hybrid DFT (HSE06) predicts that SnCd6Se5Te2 (R3m) has an atomic volume of 32 Å³ per atom.

DFT (r2SCAN) gives SnCdPb2Te4 (No. 160) an atomic volume of 32 Å³ per atom.

SCAN predicts that KCsNH5 (No. 8) has an atomic volume of 18 Å³ per atom.

WC predicts that Sc4CP2 (No. 139) has an atomic volume of 17 Å³ per atom.

hybrid DFT (HSE06) predicts that MoNb4 (No. 166) has an atomic volume of 17 Å³ per atom.

MACE-MPA-0 (machine-learned potential) predicts that Sn4Fe (No. 124) (+1.5% equibiaxial strain in (001)) has an atomic volume of 24 Å³ per atom.

DFT (r2SCAN) gives SnHf2GeO8 (No. 71) an atomic volume of 12 Å³ per atom.

DFT (PBEsol) predicts that Sn3RuY3Ge2 (No. 189) (uniaxial strain ∥ [1-100]: +1.5%) has an atomic volume of 22 Å³ per atom.

AM05 predicts that Zn2RbI5 (No. 5) has an atomic volume of 44 Å³ per atom.

DFT (r2SCAN) predicts that B3AlN4 (Amm2) has an atomic volume of 7 Å³ per atom.

DFT (r2SCAN) gives SnBePSb (No. 9) an atomic volume of 24 Å³ per atom.

DFT (PBEsol) predicts that Bi3La4Te (No. 65) has an atomic volume of 35 Å³ per atom.